Relaxed structures from a DFT study of these cases:
- an O vacancy with added 2 F near the interface of monoclinic HfO2(001) on amorphous SiO2
- an O vacancy near the interface of monoclinic HfO2(001) on amorphous SiO2

They can include metastable forms and reference structures, such as a clean host or a free molecule. Learned potentials proposed many of the starting structures, and made any amorphous part.

A periodic cell (F2Hf50O177Si39), relaxed in r2SCAN:
268
Lattice="11.4649 0 0 0.1224 11.5557 0 0 0 26.6217" pbc="T T T"
O 0.525 4.073 0.046
O 10.486 1.829 0.093
O 2.876 8.639 0.079
O 7.939 8.846 0.118
O 3.445 11.313 0.088
O 1.17 6.723 0.206
O 6.133 4.162 0.292
O 2.767 2.288 0.504
O 9.65 5.288 0.546
O 0.584 9.303 0.505
O 7.447 0.262 0.599
O 5.463 7.021 0.736
Hf 5.675 11.408 0.683
Hf 3.554 6.783 0.944
Hf 9.994 9.015 0.977
Hf 0.771 2.23 1.215
Hf 7.744 4.495 1.228
Hf 9.116 0.785 1.389
Hf 4.714 3.193 1.379
Hf 2.401 10.093 1.544
Hf 0.133 5.579 1.584
O 3.604 4.904 1.746
Hf 6.822 7.991 1.678
O 1.183 0.309 1.766
O 8.303 2.691 1.795
O 5.864 9.739 1.894
O 10.634 7.355 2.004
O 5.465 1.446 2.351
O 10.124 10.69 2.39
O 0.912 3.769 2.538
O 7.745 6.166 2.456
O 3.286 8.355 2.555
O 10.806 1.747 2.733
O 8.614 8.666 2.729
O 6.292 4.023 2.814
O 1.671 6.273 2.828
O 3.851 10.966 2.776
O 3.544 2.859 3.227
O 10.331 5.118 3.238
O 8.124 0.552 3.265
O 1.243 9.737 3.271
O 5.875 7.579 3.481
Hf 0.21 0.005 3.649
Hf 7.144 2.296 3.674
Hf 2.619 4.625 3.699
Hf 9.502 6.971 3.714
Hf 4.834 9.355 3.744
Hf 3.971 1.059 4.021
Hf 1.769 7.936 4.128
Hf 8.664 10.305 4.093
Hf 10.859 3.352 4.15
Hf 6.324 5.694 4.165
O 1.933 0.796 4.397
O 8.854 3.028 4.504
O 4.325 5.395 4.469
O 6.653 10.007 4.477
O 11.228 7.561 4.572
O 5.863 1.325 5.017
O 10.541 10.555 5.034
O 1.307 3.64 5.094
O 8.227 5.93 5.109
O 3.643 8.262 5.144
O 11.147 1.469 5.335
O 6.606 3.797 5.378
O 2.066 6.082 5.418
O 8.956 8.389 5.388
O 4.378 10.733 5.354
O 3.594 2.051 5.9
O 1.367 8.968 5.933
O 8.271 11.319 5.907
O 10.497 4.38 5.958
O 5.964 6.621 6.039
Hf 1.589 1.74 6.282
Hf 6.281 10.964 6.303
Hf 8.486 4.044 6.35
Hf 3.931 6.37 6.368
Hf 10.856 8.62 6.36
Hf 9.897 0.414 6.702
Hf 5.316 2.78 6.689
Hf 3.113 9.662 6.745
Hf 0.77 5.062 6.788
Hf 7.719 7.339 6.782
O 2.13 11.446 7.026
O 8.967 2.229 7.143
O 4.37 4.559 7.133
O 6.764 9.139 7.154
O 11.316 6.86 7.251
O 6.192 1.077 7.628
O 10.872 10.285 7.627
O 1.656 3.353 7.7
O 4.015 7.968 7.734
O 8.575 5.653 7.757
O 0.086 1.288 7.947
O 4.811 10.52 7.945
O 7.02 3.622 7.993
O 2.439 5.923 8.047
O 9.338 8.191 8.076
O 8.766 0.042 8.498
O 4.282 2.484 8.52
O 2.016 9.313 8.528
O 11.152 4.691 8.614
O 6.666 7.022 8.675
Hf 7.887 1.853 8.918
Hf 5.694 8.761 8.936
Hf 1.071 11.117 8.874
Hf 3.312 4.238 8.986
Hf 10.225 6.499 9.093
Hf 4.679 0.677 9.231
Hf 0.152 2.88 9.367
Hf 7.122 5.182 9.435
Hf 2.463 7.556 9.446
Hf 9.332 9.845 9.387
O 2.69 0.308 9.615
O 5.111 4.929 9.846
O 9.625 2.388 9.878
O 7.324 9.511 9.91
O 0.528 7.05 9.951
O 6.542 0.821 10.233
O 11.224 10.128 10.165
O 2.009 3.173 10.284
O 4.348 7.745 10.321
O 8.985 5.295 10.355
F 4.907 10.312 10.417
O 7.31 3.267 10.538
O 0.468 0.976 10.561
O 2.855 5.568 10.669
O 9.708 7.824 10.78
O 4.303 1.624 11.046
O 8.982 10.981 11.142
O 11.234 3.84 11.248
O 2.108 8.741 11.174
Hf 2.338 1.158 11.539
O 6.772 6.125 11.537
Hf 9.196 3.591 11.583
Hf 4.761 5.905 11.629
Hf 6.123 2.121 11.809
Hf 0.125 8.158 11.76
Hf 10.78 11.513 11.836
F 5.894 8.62 11.885
Hf 7.218 10.269 11.897
Hf 1.529 4.531 12.008
Hf 3.881 9.319 11.979
O 3.038 11.05 12.262
O 5.048 3.889 12.441
Hf 8.473 7.003 12.521
O 1.452 6.724 12.6
O 11.093 9.801 12.673
O 9.679 1.641 12.826
O 2.549 2.865 12.822
O 8.197 8.921 12.797
O 7.258 0.629 12.921
O 7.626 3.038 13.04
O 9.366 4.933 13.082
O 3.934 7.57 13.066
O 5.439 10.612 13.105
O 0.735 0.593 13.176
O 3.283 5.232 13.341
O 10.527 7.025 13.299
Si 3.975 3.251 13.526
O 4.801 1.69 13.572
Si 8.284 1.689 13.668
O 0.474 4.656 13.684
Si 2.672 6.721 13.659
Si 10.614 5.491 13.986
Si 4.995 0.162 14.243
O 1.62 9.727 14.273
O 8.04 6.803 14.462
Si 0.806 11.182 14.463
O 10.736 10.912 14.988
O 3.838 11.2 15.038
O 3.903 3.477 15.089
O 2.251 7.285 15.12
O 8.213 1.674 15.294
O 6.086 0.303 15.419
O 10.402 5.278 15.582
Si 1.645 8.731 15.57
O 8.981 8.994 15.659
O 1.397 0.274 15.794
Si 8.225 7.561 15.859
Si 10.355 9.725 16.038
O 0.111 8.638 16.055
Si 6.897 1.407 16.258
Si 2.876 11.107 16.318
O 6.037 2.777 16.478
Si 4.62 3.581 16.515
O 6.763 7.789 16.483
O 2.567 9.532 16.651
O 4.774 5.165 16.788
Si 10.264 5.749 17.123
O 9.018 6.772 17.06
O 3.553 2.958 17.548
O 10.243 10.383 17.494
O 3.379 0.304 17.59
O 0.166 6.483 17.586
O 7.216 0.779 17.713
O 4.565 7.708 17.712
Si 6.078 8.312 17.83
O 6.329 9.9 17.861
Si 4.216 6.138 17.961
O 2.64 5.952 18.162
O 10.043 4.598 18.283
Si 3.078 1.682 18.399
O 1.503 1.728 18.733
Si 7.045 11.075 18.718
Si 1.216 6.33 18.798
Si 10.077 10.591 19.073
O 6.654 7.723 19.241
O 5.016 5.648 19.278
O 8.479 10.678 19.379
O 10.756 0.369 19.489
O 1.345 7.704 19.619
O 3.979 1.702 19.722
Si 10.737 4.352 19.761
O 0.677 5.161 19.777
Si 0.406 1.456 19.9
O 10.766 9.368 19.891
O 5.961 11.364 19.879
O 11.041 2.814 20.102
Si 6.164 6.437 20.089
O 7.416 5.471 20.357
Si 0.739 8.905 20.486
O 1.837 10.11 20.46
Si 4.837 0.761 20.705
O 9.819 4.868 20.993
O 1.221 0.979 21.238
O 5.856 1.697 21.527
O 5.477 6.819 21.517
Si 8.343 5.012 21.598
Si 2.225 11.207 21.606
O 3.832 11.509 21.582
O 5.228 4.184 21.984
O 0.546 8.463 22.039
O 7.756 3.585 22.167
Si 6.254 2.992 22.382
Si 5.032 5.682 22.579
O 8.296 6.173 22.752
O 1.735 10.57 23.037
O 3.534 5.814 23.1
Si 0.746 9.304 23.406
O 6.055 2.477 23.914
O 5.985 5.796 23.885
O 10.777 9.793 23.947
Si 7.37 6.579 24.038
O 10.12 0.683 24.319
O 7.089 8.144 24.284
O 11.236 2.967 24.405
O 1.681 4.696 24.353
O 8.274 10.387 24.49
O 3.525 1.414 24.581
Si 3.198 5.17 24.558
O 1.324 8.365 24.588
O 10.672 5.476 24.758
Si 9.803 10.746 24.794
Si 4.794 2.424 24.9
O 4.108 3.875 24.932
Si 0.312 4.347 25.059
Si 11.086 1.593 25.194
Si 7.263 9.405 25.303
O 8.113 6.007 25.37
O 1.119 1.045 25.657
O 3.444 6.219 25.704
O 5.933 10.195 25.719
Si 9.672 6.201 25.795
Si 2.75 1.079 25.97
O 10.128 7.712 26.005
Si 1.376 8.203 26.189
O 5.203 1.825 26.37
O 9.97 10.756 26.413

A periodic cell (F2Hf50O177Si39, charge +1, net moment 1 μB), relaxed in r2SCAN:
268
Lattice="11.4649 0 0 0.1224 11.5557 0 0 0 26.6217" pbc="T T T"
O 0.532 4.084 0.049
O 10.493 1.84 0.097
O 2.89 8.649 0.094
O 7.943 8.848 0.114
O 3.454 11.326 0.101
O 1.185 6.736 0.214
O 6.143 4.17 0.303
O 2.782 2.3 0.513
O 9.644 5.302 0.534
O 0.596 9.312 0.514
O 7.458 0.271 0.597
O 5.476 7.023 0.742
Hf 5.689 11.412 0.665
Hf 3.567 6.787 0.935
Hf 10.002 9.02 0.968
Hf 0.781 2.239 1.212
Hf 7.755 4.502 1.234
Hf 9.127 0.791 1.385
Hf 4.719 3.197 1.376
Hf 0.136 5.588 1.576
Hf 2.411 10.101 1.552
Hf 6.827 8.006 1.676
O 1.194 0.317 1.779
O 8.308 2.696 1.807
O 3.612 4.912 1.758
O 5.862 9.749 1.902
O 10.636 7.36 2.007
O 5.469 1.454 2.36
O 10.132 10.698 2.398
O 0.915 3.778 2.54
O 7.75 6.174 2.467
O 3.293 8.357 2.576
O 10.814 1.753 2.737
O 8.618 8.674 2.73
O 6.298 4.031 2.825
O 1.665 6.278 2.841
O 3.849 10.965 2.807
O 3.541 2.859 3.229
O 10.327 5.12 3.236
O 8.124 0.553 3.262
O 1.246 9.739 3.279
O 5.88 7.584 3.49
Hf 0.215 0.006 3.645
Hf 7.145 2.296 3.669
Hf 2.624 4.628 3.693
Hf 9.503 6.975 3.706
Hf 4.84 9.356 3.755
Hf 3.975 1.065 4.024
Hf 10.861 3.358 4.143
Hf 1.778 7.94 4.129
Hf 8.669 10.312 4.084
Hf 6.325 5.7 4.165
O 1.938 0.79 4.417
O 8.856 3.028 4.513
O 4.327 5.399 4.486
O 6.66 10.009 4.489
O 11.233 7.569 4.573
O 5.866 1.324 5.032
O 10.545 10.553 5.046
O 1.307 3.643 5.099
O 8.228 5.929 5.123
O 3.653 8.259 5.178
O 11.15 1.472 5.339
O 6.604 3.799 5.388
O 2.068 6.085 5.43
O 8.957 8.386 5.393
O 4.389 10.728 5.387
O 3.592 2.062 5.902
O 1.374 8.978 5.943
O 8.276 11.337 5.896
O 10.498 4.383 5.963
O 5.967 6.627 6.055
Hf 1.592 1.74 6.278
Hf 8.486 4.044 6.345
Hf 10.861 8.625 6.343
Hf 6.295 10.967 6.307
Hf 3.935 6.37 6.373
Hf 9.903 0.417 6.69
Hf 5.318 2.774 6.689
Hf 0.772 5.066 6.774
Hf 7.729 7.329 6.779
Hf 3.118 9.66 6.763
O 4.367 4.557 7.146
O 2.15 11.45 7.056
O 8.975 2.232 7.152
O 11.302 6.856 7.24
O 6.783 9.141 7.168
O 10.871 10.286 7.647
O 6.191 1.075 7.65
O 1.646 3.363 7.708
O 8.579 5.644 7.779
O 4.026 7.955 7.799
O 0.094 1.287 7.957
O 7.012 3.612 7.999
O 4.818 10.509 7.995
O 2.433 5.939 8.06
O 9.344 8.189 8.079
O 8.746 0.034 8.461
O 4.257 2.465 8.516
O 2.017 9.301 8.54
O 11.149 4.71 8.627
O 6.663 7.009 8.691
Hf 7.897 1.842 8.905
Hf 5.715 8.76 8.93
Hf 1.081 11.114 8.882
Hf 3.301 4.235 8.972
Hf 10.237 6.507 9.068
Hf 4.678 0.679 9.249
Hf 0.156 2.892 9.365
Hf 7.094 5.167 9.439
Hf 9.377 9.857 9.354
Hf 2.501 7.562 9.473
O 2.707 0.255 9.667
O 9.631 2.422 9.87
O 5.082 4.887 9.868
O 0.514 7.126 9.936
O 7.353 9.498 9.923
O 11.241 10.11 10.188
O 6.541 0.792 10.272
O 2.011 3.19 10.299
O 8.97 5.389 10.423
O 4.452 7.807 10.448
O 7.339 3.256 10.521
F 5.032 10.279 10.518
O 0.463 0.979 10.559
O 2.847 5.62 10.658
O 9.64 7.924 10.82
O 4.298 1.652 11.05
O 9.011 11.101 11.025
O 2.125 8.809 11.164
O 11.238 3.862 11.256
Hf 2.321 1.18 11.543
O 6.735 5.943 11.524
Hf 9.214 3.595 11.587
Hf 4.721 5.871 11.668
Hf 0.119 8.229 11.749
Hf 6.111 2.208 11.793
Hf 7.271 10.487 11.837
Hf 10.768 11.553 11.863
Hf 1.548 4.571 12.026
Hf 3.847 9.371 11.992
O 7.016 8.446 12.062
Hf 8.462 6.896 12.316
O 3.069 11.101 12.328
O 4.987 3.846 12.52
O 1.462 6.835 12.596
O 11.088 9.848 12.694
O 9.636 1.688 12.826
O 2.516 2.874 12.836
O 7.17 0.792 12.895
O 7.619 3.143 13.039
O 0.747 0.648 13.147
O 9.324 4.993 13.08
O 3.991 7.658 13.088
O 5.498 10.52 13.061
O 10.508 7.061 13.198
O 3.267 5.338 13.306
F 8.432 10.089 13.331
O 4.724 1.573 13.596
Si 3.957 3.087 13.566
O 0.454 4.723 13.647
Si 2.688 6.821 13.649
Si 8.243 1.782 13.681
Si 10.602 5.568 13.949
Si 5.033 0.042 14.241
O 8.049 7.174 14.25
O 1.633 9.781 14.265
Si 0.872 11.262 14.461
O 10.822 11.031 15.038
O 3.825 3.462 15.085
O 2.255 7.351 15.115
O 3.964 10.942 15.074
O 8.182 1.744 15.297
O 6.142 0.273 15.374
O 10.41 5.364 15.537
Si 1.6 8.775 15.56
O 1.58 0.39 15.692
Si 8.2 7.742 15.763
O 8.946 9.186 15.756
O 11.51 8.658 15.952
Si 10.378 9.835 16.056
Si 6.869 1.408 16.252
Si 2.939 11.087 16.309
O 5.958 2.747 16.447
O 6.718 7.866 16.367
Si 4.554 3.575 16.513
O 2.445 9.576 16.7
O 4.724 5.16 16.752
O 8.96 6.842 16.905
Si 10.223 5.85 17.073
O 3.466 0.316 17.547
O 10.39 10.456 17.531
O 3.492 2.97 17.556
O 0.096 6.612 17.577
O 4.539 7.716 17.629
O 7.186 0.785 17.704
Si 6.049 8.32 17.756
O 6.288 9.907 17.842
Si 4.163 6.157 17.909
O 2.579 6.007 18.078
O 10.005 4.687 18.218
Si 3.076 1.657 18.388
O 1.501 1.61 18.711
Si 7.024 11.068 18.701
Si 1.179 6.411 18.758
O 6.635 7.687 19.144
Si 10.086 10.614 19.099
O 4.944 5.669 19.238
O 8.473 10.651 19.314
O 10.7 0.402 19.591
O 1.362 7.765 19.599
O 3.985 1.699 19.704
Si 10.716 4.402 19.688
O 0.639 5.237 19.724
Si 0.398 1.472 19.9
O 10.753 9.383 19.921
O 5.963 11.358 19.883
O 11.077 2.869 19.989
Si 6.125 6.432 20.031
O 7.369 5.457 20.306
Si 0.744 8.943 20.493
O 1.814 10.171 20.464
Si 4.838 0.766 20.7
O 9.787 4.87 20.927
O 1.219 1.043 21.255
O 5.857 1.707 21.512
Si 8.317 5.022 21.544
O 5.459 6.826 21.467
Si 2.214 11.259 21.616
O 3.825 11.538 21.587
O 5.217 4.192 21.972
O 0.578 8.482 22.043
O 7.748 3.602 22.143
Si 6.25 3.004 22.366
Si 5.029 5.699 22.549
O 8.288 6.196 22.689
O 1.726 10.612 23.046
O 3.538 5.828 23.096
Si 0.76 9.327 23.41
O 5.992 5.824 23.847
O 6.061 2.485 23.9
Si 7.385 6.596 23.991
O 10.783 9.793 23.956
O 10.136 0.689 24.322
O 7.109 8.159 24.262
O 11.242 2.98 24.409
O 1.704 4.689 24.36
O 8.283 10.406 24.497
O 3.533 1.425 24.586
Si 3.217 5.177 24.551
O 1.346 8.393 24.595
O 10.701 5.496 24.756
Si 9.814 10.755 24.796
Si 4.808 2.433 24.894
O 4.131 3.888 24.94
Si 0.329 4.357 25.057
Si 11.095 1.606 25.196
O 8.135 6.017 25.317
Si 7.275 9.408 25.291
O 1.128 1.067 25.677
O 3.457 6.226 25.702
O 5.941 10.193 25.718
Si 9.679 6.21 25.776
Si 2.763 1.092 25.976
O 10.139 7.719 26.009
Si 1.391 8.217 26.192
O 5.217 1.832 26.368
O 9.979 10.765 26.419

A periodic cell (F2Hf50O177Si39, charge +1, net moment 1 μB), relaxed in r2SCAN:
268
Lattice="11.4649 0 0 0.1224 11.5557 0 0 0 26.6217" pbc="T T T"
O 10.48 1.85 0.107
O 0.538 4.084 0.053
O 2.885 8.646 0.096
O 7.945 8.849 0.122
O 3.443 11.32 0.097
O 1.174 6.737 0.215
O 6.14 4.159 0.296
O 2.778 2.295 0.517
O 0.592 9.315 0.522
O 7.453 0.269 0.61
O 9.659 5.3 0.553
Hf 5.683 11.411 0.664
O 5.466 7.019 0.757
Hf 3.555 6.788 0.957
Hf 9.999 9.024 0.984
Hf 0.774 2.239 1.219
Hf 7.75 4.503 1.23
Hf 9.121 0.795 1.399
Hf 4.717 3.193 1.37
Hf 0.138 5.59 1.586
Hf 2.404 10.103 1.555
Hf 6.826 8.004 1.678
O 1.183 0.317 1.784
O 8.305 2.7 1.81
O 3.607 4.903 1.758
O 5.857 9.747 1.895
O 10.641 7.367 2.019
O 5.47 1.457 2.354
O 10.131 10.701 2.413
O 0.916 3.78 2.544
O 7.752 6.176 2.46
O 3.286 8.366 2.571
O 10.809 1.76 2.741
O 8.616 8.68 2.74
O 6.298 4.036 2.819
O 1.677 6.287 2.837
O 3.849 10.976 2.793
O 3.552 2.864 3.242
O 8.13 0.561 3.283
O 10.336 5.128 3.25
O 1.249 9.748 3.301
O 5.885 7.591 3.492
Hf 0.207 0.013 3.658
Hf 7.142 2.304 3.675
Hf 2.625 4.628 3.693
Hf 9.502 6.981 3.718
Hf 4.835 9.361 3.745
Hf 3.973 1.065 4.026
Hf 10.861 3.36 4.149
Hf 1.768 7.943 4.138
Hf 8.667 10.314 4.104
Hf 6.329 5.703 4.159
O 1.934 0.813 4.407
O 8.856 3.038 4.517
O 4.327 5.411 4.471
O 6.655 10.024 4.485
O 11.227 7.569 4.593
O 5.864 1.328 5.034
O 1.309 3.641 5.099
O 8.226 5.935 5.115
O 3.64 8.268 5.15
O 10.548 10.554 5.067
O 11.137 1.472 5.337
O 6.603 3.8 5.387
O 2.066 6.084 5.427
O 8.952 8.4 5.401
O 4.371 10.732 5.365
O 3.596 2.037 5.932
O 8.275 11.324 5.933
O 10.505 4.386 5.975
O 5.964 6.627 6.043
O 1.372 8.947 5.986
Hf 1.585 1.748 6.276
Hf 8.488 4.054 6.345
Hf 6.281 10.969 6.308
Hf 3.939 6.379 6.355
Hf 10.851 8.635 6.366
Hf 9.898 0.424 6.717
Hf 5.323 2.772 6.699
Hf 3.121 9.676 6.745
Hf 0.776 5.076 6.777
Hf 7.708 7.356 6.786
O 2.081 11.424 7.017
O 4.363 4.557 7.13
O 8.977 2.241 7.172
O 6.748 9.152 7.165
O 11.324 6.875 7.272
O 6.207 1.071 7.662
O 1.653 3.374 7.7
O 4.001 7.987 7.723
O 10.877 10.291 7.678
O 8.591 5.67 7.755
O 0.081 1.312 7.93
O 4.789 10.535 7.943
O 7.03 3.635 7.995
O 2.455 5.943 8.06
O 9.347 8.208 8.095
O 8.783 0.056 8.546
O 4.328 2.495 8.555
O 11.168 4.735 8.639
O 6.677 7.041 8.665
O 2.078 9.342 8.654
Hf 7.881 1.868 8.935
Hf 1.078 11.124 8.865
Hf 3.346 4.231 8.973
Hf 5.654 8.778 8.951
Hf 10.249 6.532 9.092
Hf 4.694 0.651 9.26
Hf 0.128 2.899 9.326
Hf 7.136 5.206 9.397
Hf 2.53 7.526 9.437
Hf 9.342 9.842 9.411
O 2.674 0.423 9.544
O 5.136 4.924 9.849
O 9.614 2.389 9.929
O 7.335 9.47 9.91
O 0.541 7.15 9.997
O 4.427 7.579 10.211
O 6.564 0.85 10.293
O 1.99 3.164 10.261
O 8.991 5.339 10.343
O 11.248 10.111 10.251
F 5.02 10.347 10.417
O 0.433 1.021 10.483
O 7.309 3.314 10.556
O 2.841 5.557 10.659
O 9.709 7.905 10.816
O 4.295 1.618 11.083
O 8.972 10.967 11.188
O 11.222 3.831 11.257
O 2.231 8.644 11.395
Hf 2.304 1.238 11.472
O 6.789 6.232 11.531
Hf 9.176 3.669 11.595
Hf 4.8 6.038 11.56
Hf 10.609 0.146 11.765
Hf 6.088 2.219 11.839
Hf 0.097 8.27 11.758
Hf 7.088 10.368 11.771
Hf 1.52 4.534 11.927
O 2.884 10.983 12.008
F 5.57 8.731 12.06
O 5.023 3.968 12.452
O 1.495 6.83 12.524
Hf 8.436 7.111 12.516
O 8.003 8.987 12.739
O 2.51 2.89 12.793
Hf 3.764 9.533 12.833
O 11.32 10.031 12.769
O 7.218 0.717 12.942
O 9.652 1.705 12.852
O 5.428 10.828 13.039
O 0.745 0.651 13.053
O 7.628 3.127 13.073
O 9.403 5.057 13.056
O 3.919 7.457 13.226
O 10.545 7.195 13.295
O 3.166 5.134 13.362
Si 3.885 3.433 13.534
O 4.734 1.79 13.613
O 0.52 4.892 13.629
Si 8.25 1.757 13.696
Si 2.62 6.621 13.708
Si 10.619 5.651 13.974
O 1.8 9.46 14.086
Si 0.679 10.944 14.105
Si 5.013 0.31 14.248
O 8.083 6.888 14.468
O 3.879 10.924 14.785
O 10.675 10.902 14.904
O 3.876 3.529 15.119
O 2.139 7.095 15.178
O 8.151 1.698 15.319
O 1.377 0.027 15.434
O 5.959 0.389 15.52
Si 1.63 8.601 15.518
O 10.453 5.41 15.565
O 8.936 9.065 15.755
Si 8.205 7.612 15.892
O 11.546 8.658 15.893
Si 10.348 9.778 16.016
Si 2.83 10.994 16.08
Si 6.862 1.467 16.327
O 6.017 2.838 16.54
Si 4.585 3.622 16.549
O 6.724 7.804 16.48
O 2.577 9.441 16.537
O 4.756 5.2 16.824
Si 10.274 5.824 17.126
O 8.991 6.797 17.074
O 3.345 0.352 17.219
O 10.411 10.421 17.479
O 3.513 2.973 17.564
O 0.138 6.608 17.628
O 4.529 7.744 17.716
O 7.193 0.8 17.758
Si 6.045 8.339 17.83
O 6.291 9.93 17.838
Si 4.184 6.175 17.987
O 2.607 5.97 18.141
Si 3.058 1.589 18.248
O 10.081 4.626 18.234
O 1.5 1.564 18.642
Si 7.065 11.049 18.726
Si 1.21 6.383 18.818
Si 10.131 10.575 19.056
O 6.629 7.76 19.238
O 4.971 5.706 19.315
O 8.523 10.604 19.279
O 4.007 1.43 19.515
O 10.737 0.364 19.554
Si 10.748 4.361 19.724
O 1.422 7.735 19.652
O 0.655 5.22 19.786
Si 0.434 1.435 19.867
O 10.808 9.347 19.871
O 11.123 2.829 20.002
O 6.066 11.275 19.974
Si 6.148 6.48 20.104
O 7.402 5.508 20.34
Si 0.778 8.926 20.504
O 1.856 10.146 20.469
Si 4.858 0.698 20.661
O 9.792 4.813 20.948
O 1.269 1.022 21.213
O 5.789 1.78 21.397
O 5.491 6.867 21.542
Si 8.327 5.005 21.569
Si 2.247 11.242 21.616
O 3.858 11.523 21.603
O 5.2 4.232 21.974
O 7.717 3.587 22.126
O 0.569 8.495 22.054
Si 6.207 3.012 22.327
Si 5.033 5.723 22.593
O 8.309 6.154 22.738
O 1.738 10.614 23.045
O 3.539 5.862 23.126
Si 0.762 9.338 23.421
O 6.008 2.437 23.839
O 6.001 5.803 23.89
Si 7.394 6.576 24.027
O 10.791 9.815 23.966
O 10.117 0.701 24.334
O 7.122 8.143 24.276
O 11.236 2.983 24.415
O 1.697 4.691 24.355
O 8.285 10.397 24.5
O 3.499 1.419 24.582
Si 3.209 5.176 24.564
O 1.343 8.398 24.601
O 10.697 5.498 24.767
Si 9.809 10.762 24.809
Si 4.784 2.415 24.873
O 4.126 3.88 24.919
Si 0.327 4.359 25.064
Si 11.08 1.613 25.208
Si 7.278 9.402 25.298
O 8.133 6.008 25.364
O 1.111 1.066 25.688
O 3.448 6.206 25.729
O 5.943 10.188 25.716
Si 9.687 6.211 25.799
Si 2.747 1.087 25.981
O 10.137 7.724 26.019
Si 1.385 8.219 26.2
O 5.209 1.825 26.346
O 9.975 10.77 26.431
